bare β-Si₃N₄(10-10) after 2 N → 3 O substitution at 3.0 nm⁻², recoil ejection of SiO from the surface, outward-normal kick to the whole SiO group incl. shared ligands, 1 Si-N, 2 Si-O and 1 O-Si bonds to the surface, Si 1.04 Å below the highest atom, 1.32 nm² cell, 0 K, one trajectory, 20.83 eV recoil by r²SCAN molecular dynamics -> kinetic energy of SiO along the surface normal at t = 5.82 fs 16.44 eV, kinetic energy of SiO along the surface normal at t = 12.78 fs 9.34 eV, kinetic energy of SiO along the surface normal at t = 20.83 fs 6.26 eV, kinetic energy of SiO along the surface normal at t = 32.38 fs 3.62 eV, kinetic energy of SiO along the surface normal at t = 46.4 fs 2.33 eV, kinetic energy of SiO along the surface normal at t = 63.45 fs 1.70 eV